Calculated properties

bare a-InGaZnO₄, surface Zn atom (bonded to 4 O; 1.8 Å below the adsorbate-free surface's top heavy atom) beside intact adsorbed RuCp2, surface concentration Γ = 0.86 nm⁻² by HSE06 ΔSCF on r2SCAN+rVV10 geometries (remark: its lab check passed, but had no case like this; one small patch, and a learned potential made the glass; its calibration, in a metal, may not carry over; a bond of the surface opens) -> Zn 2p3/2 XPS peak position on a binding-energy scale zeroed at the adsorbate-free surface's vacuum level and calibrated with one measured line 1027.59 eV
ZrCu5 in F-43m, r2SCAN structure by LAK -> mean Fermi velocity vF 3.88 ×10⁵ m/s
Ge-substituted Pca2₁ ZrO₂, 6.25% of cation sites, (111) film, in-plane biaxial strain 0%, a single quasi-random Zr₃₀Ge₂O₆₄ configuration, best (lowest) unconstrained path found for reversing P in 32 f.u. by r2SCAN+rVV10 (remark: not checked against measurements; the path passes a structure below both polar states) -> ferroelectric switching barrier 6.2 meV per formula unit
a free-standing (011) film of 6 cation layers cut from polar orthorhombic (Pca21) ZrO2, polar axis c, with 1 × (OH⁻ added on the positive face and H⁺ added on the negative face) per 38 Å² cell by r2SCAN on r2SCAN+rVV10 geometries (remark: not checked against measurements; sensitive to the arrangement of H) -> vacuum level difference between the polar faces (positive minus negative) 1.03 eV
methylated amorphous SiO2 (a model of SiOCH), with 2.8 Si-CH3 and 1.4 OH per nm², bis(tert-butylimido)bis(dimethylamido)molybdenum adsorbed, 1.45 nm² cell by transition-state theory on rev-vdW-DF2//r2SCAN+rVV10 (remark: not checked against measurements; one patch of a glass that a learned potential made; the slab may have a lower form) -> Arrhenius Ea for molecular desorption at 250 °C 0.87 eV, decadic logarithm of the molecular desorption rate constant in s⁻¹ at 150 °C 9.8, decadic logarithm of the molecular desorption rate constant in s⁻¹ at 250 °C 11.8
polar o-phase (Pca21) Hf₀.₅Zr₀.₅O₂ (110) film with 8 layers of metal ions and vacuum on both sides, polar c axis, alternating Hf/Zr planes, 1 × (O → 2 F) per 37 Å² surface cell on each side by LDA on r2SCAN+rVV10 geometries (remark: not checked against measurements) -> surface energy (mean of both faces, relative to the crystal and free HF and H2O at 0 K) 0.46 J m⁻², excess energy over the bulk monoclinic (P21/c) polymorph and free HF and H₂O molecules at 0 K 175.4 meV per cation, bulk energy of the parent phase with respect to monoclinic P21/c bulk 43.9 meV per cation, E_sub per substitution of 2 F for one O on the pristine slab, using HF and producing H₂O (negative when energetically favoured) -3.047 eV, vacuum-level difference ΔE_vac between the two sides (absolute value) 0.00 eV
dissociation of gaseous SiClBrI⁺ into SiClBr and I⁺ by ωB97M-V//ωB97X-D3(BJ) (remark: not checked against measurements) -> D(0 K) 4.06 eV
clean alpha-phase Al₂O₃(0001) substrate after MoCl₅ adsorption, not dissociated, surface concentration 0.73E14 cm-2 by r2SCAN+rVV10 (remark: not checked against measurements; partly dissociated, with a bond stretched by over 18%; at best metastable, as a reacted form is lower in r2SCAN+rVV10; a bond of the surface opens) -> adsorption energy (negative if bound) -3.12 eV
Si(100) 2×1 with both atoms of every dimer bearing one Cl, etch step (*Ge)(*Si)SiCl2 + Cl2(g) → (*Si)SiCl3 + *GeCl (Cl2 breaking the Si-Ge back bond; once the site has reacted with 1 Cl2; Ge in place of one of the site's Si neighbours), surface area of 1.18 nm² per cell by r2SCAN+rVV10 (remark: includes the strain of a crowded layer) -> Si-Cl distance of the newly formed bond in the product 2.08 Å, Ge-Cl distance of the newly formed bond in the product 2.26 Å
Ti(NH) on the N/Ti-terminated (100) surface of TiN by rev-vdW-DF2 (remark: this method missed its lab check) -> energy of formation from Ti(s), NH₃(g) and H₂(g) 0.69 eV
clean ruthenium (0001) surface, reaction [C4H9N]H* + Ru(EtCp)2 → [C4H9N]Ru(EtCp)* + EtCpH (Ru(EtCp)2 = bis(ethylcyclopentadienyl)ruthenium) at a full inhibitor layer of butylamine (bound by BuNH2 → C4H10N* + ½ H2; 2.5 per nm²), A = 1.57 nm² per cell by optB88-vdW//r2SCAN+rVV10 (remark: not checked against measurements; the separated products may be too high) -> net reaction energy with reactants and products at infinite separation 2.16 eV
the aqueous cleavage of the Si-Si bond of SiH2(OH)-SiH2SiH3 (a cluster model of silicon) by F⁻, 3 further explicit waters, etchant at 1 mol/L, associative path by ωB97M-V/SMD//B3LYP-D4 (remark: this method missed its lab check) -> maximum Gibbs energy rise from the reactants or any minimum to a later transition state at 25 °C 45.2 kJ mol⁻¹, base-10 logarithm of the per-bond Eyring rate in s⁻¹ at 25 °C and an etchant concentration of 1 mol L⁻¹ 4.9, log_10 of the second-order transition-state theory rate constant per bond in M⁻¹ s⁻¹ (25 °C, dilute limit) 4.9